LaMn2NSi [Cmcm]
functional: r2SCAN meta-GGA
crystal density: 6.02 g/cm3
energy relative to competing phases: -45 meV per atom
cohesive energy Ec: 4.85 eV/atom